First-principles data

Task: estimate the PBE0-D3(BJ)//ωB97X-D3(BJ) result for the electron-induced loss of a singly charged bromine cation from gas-phase TaBr<sub>5</sub> leaving neutral TaBr<sub>4</sub> and 2 free electrons (remark: not checked against measurements).
Answer: thermodynamic threshold energy at 0 K 14.63 eV

Task: estimate the ωB97M-V//ωB97X-D3(BJ) result for gas-phase dissociative attachment (e + Ni(CO)<sub>3</sub>(N<sub>2</sub>) → N<sub>2</sub> + Ni(CO)<sub>3</sub>⁻) (remark: not checked against measurements).
Answer: thermodynamic threshold energy at 0 K -0.71 eV

Task: estimate the r2SCAN-D4//ωB97X-D3(BJ) result for the gas-phase electron-impact dissociative ionization e + TeO(OH) → TeO⁺ + OH + 2e (remark: not checked against measurements).
Answer: thermodynamic threshold energy at 0 K 12.13 eV

Q: What does r2SCAN-D4//ωB97X-D3(BJ) give for the gas-phase ion-pair formation e⁻ + GaMe2(SMe) → GaMe2⁺ + SMe⁻ + e⁻ (remark: not checked against measurements)?
A: The thermodynamic threshold energy at 0 K is 7.79 eV.

Task: estimate the ωB97M-V//ωB97X-D3(BJ) result for the gas-phase dissociative electron attachment e⁻ + RuF2Cl → RuFCl + F⁻ (remark: not checked against measurements).
Answer: thermodynamic threshold energy at 0 K 0.02 eV

Task: estimate the r2SCAN-D4//ωB97X-D3(BJ) result for the gas-phase ion-pair formation e⁻ + Te(iPr)F → TeF⁻ + iPr⁺ + e⁻ (remark: not checked against measurements).
Answer: thermodynamic threshold energy at 0 K 7.31 eV

Q: What does B2GP-PLYP-D3(BJ)//ωB97X-D3(BJ) give for the gas-phase dissociative electron attachment e⁻ + LaMe2(OH) → LaMe(OH) + CH3⁻ (remark: not checked against measurements)?
A: The thermodynamic threshold energy at 0 K is 2.58 eV.

Task: estimate the CCSD(T)//ωB97X-D3(BJ) result for the gas-phase dissociative ionization e⁻ + Se(tBu)Cl → Se(tBu) + Cl⁺ + 2 e⁻ (remark: not checked against measurements).
Answer: thermodynamic threshold energy at 0 K 15.61 eV

Task: estimate the ωB97M-V//ωB97X-D3(BJ) result for the gas-phase dissociative electron attachment e⁻ + Mo(vinyl)F5 → MoF5⁻ + C2H3 (remark: not checked against measurements).
Answer: thermodynamic threshold energy at 0 K -2.07 eV

Q: What does CCSD(T)//ωB97X-D3(BJ) give for the gas-phase ion-pair formation e⁻ + PHCl → PCl⁺ + H⁻ + e⁻ (remark: not checked against measurements)?
A: The thermodynamic threshold energy at 0 K is 11.48 eV.

Task: estimate the r2SCAN-D4//ωB97X-D3(BJ) result for electron-impact dissociative attachment of Ge(GeH<sub>3</sub>)Cl<sub>3</sub> gas forming Ge(GeH<sub>3</sub>)Cl<sub>2</sub> and Cl⁻ (remark: not checked against measurements).
Answer: thermodynamic threshold energy at 0 K 0.21 eV

Task: estimate the r2SCAN-D4//ωB97X-D3(BJ) result for electron-impact dissociative attachment of CF<sub>3</sub>Br gas forming CF<sub>2</sub>Br and F⁻ (remark: not checked against measurements).
Answer: thermodynamic threshold energy at 0 K 1.77 eV

Q: What does r2SCAN-D4//ωB97X-D3(BJ) give for the electron-induced loss of a singly charged hydrogen cation from gas-phase BH<sub>2</sub>(CF<sub>3</sub>) leaving neutral BH(CF<sub>3</sub>) and 2 free electrons (remark: not checked against measurements)?
A: The thermodynamic threshold energy at 0 K is 17.95 eV.

Task: estimate the ωB97M-V//ωB97X-D3(BJ) result for the electron-induced heterolytic cleavage GeHCl<sub>2</sub> → GeHCl⁺ + Cl⁻ in the gas phase (remark: not checked against measurements).
Answer: thermodynamic threshold energy at 0 K 8.31 eV

Task: estimate the B2GP-PLYP-D3(BJ)//ωB97X-D3(BJ) result for the gas-phase dissociative ionization e⁻ + Ni(OH)2 → Ni(OH) + OH⁺ + 2 e⁻ (remark: not checked against measurements; spin-contaminated; an electronic state is unsure).
Answer: thermodynamic threshold energy at 0 K 17.36 eV

Task: estimate the PBE0-D3(BJ)//ωB97X-D3(BJ) result for the gas-phase dissociative electron attachment e⁻ + SbH2(SiMe3) → SbH2⁻ + SiMe3 (remark: not checked against measurements).
Answer: thermodynamic threshold energy at 0 K 1.29 eV

Q: What does r2SCAN-D4//ωB97X-D3(BJ) give for the gas-phase electron-impact dissociative ionization e + ZrOI₂ → ZrI₂⁺ + O + 2e (remark: not checked against measurements)?
A: The thermodynamic threshold energy at 0 K is 14.57 eV.

Q: What does ωB97M-V//ωB97X-D3(BJ) give for the electron-induced heterolytic cleavage GeHI → GeI⁺ + H⁻ in the gas phase (remark: not checked against measurements)?
A: The thermodynamic threshold energy at 0 K is 9.17 eV.

Task: estimate the r2SCAN-D4//ωB97X-D3(BJ) result for dissociative attachment of a free electron to an isolated RuO molecule producing Ru and O⁻ (remark: not checked against measurements; an atom's spin-orbit lowering may be too small).
Answer: thermodynamic threshold energy at 0 K 3.75 eV

Task: estimate the ωB97M-V//ωB97X-D3(BJ) result for the gas-phase ion-pair formation e⁻ + ZnMe2(PH3) → ZnMe(PH3)⁺ + CH3⁻ + e⁻ (remark: not checked against measurements).
Answer: thermodynamic threshold energy at 0 K 8.42 eV

Q: What does CCSD(T)//ωB97X-D3(BJ) give for the gas-phase dissociative electron attachment e⁻ + PhNHMe → C6H6N (SMILES [NH]c1ccccc1) + CH3⁻ (parent molecule: N-methylaniline) (remark: not checked against measurements)?
A: The thermodynamic threshold energy at 0 K is 3.01 eV.

Q: What does CCSD(T)//ωB97X-D3(BJ) give for the gas-phase dissociative electron attachment e⁻ + SiMe3(vinyl) → SiMe2(vinyl) + CH3⁻ (remark: not checked against measurements)?
A: The thermodynamic threshold energy at 0 K is 3.81 eV.

Task: estimate the ωB97M-V//ωB97X-D3(BJ) result for the dissociative attachment of a free electron to HfOBr (gas phase, products HfBr⁻ and O) (remark: not checked against measurements).
Answer: thermodynamic threshold energy at 0 K 6.81 eV

Q: What does CCSD(T)//ωB97X-D3(BJ) give for the gas-phase dissociative ionization e⁻ + CH3CF=CH2 → CH2=CF + CH3⁺ + 2 e⁻ (parent molecule: 2-fluoropropene)?
A: The thermodynamic threshold energy at 0 K is 14.32 eV.